{"formula": "intermetallic BaRhIrSn2", "sg": "P4/nmm", "xc": "DFT-r2SCAN", "remark": "metallic, and in good metals electrons carry most of the heat", "bulk modulus divided by modulus of rigidity": 3.94, "compressional wave velocity [km/s]": 3.73, "shear sound velocity [km/s]": 1.62, "average sound speed v_avg [km/s]": 1.83, "T_Debye [K]": 191, "glass limit of κ_lat [W/m-K]": 0.48}
{"formula": "Ca2Zn2As3", "sg": "C2/m", "xc": "DFT-r2SCAN", "bulk modulus divided by modulus of rigidity": 1.58, "compressional wave velocity [km/s]": 4.82, "shear sound velocity [km/s]": 2.82, "average sound speed v_avg [km/s]": 3.13, "T_Debye [K]": 334, "glass limit of κ_lat [W/m-K]": 0.75}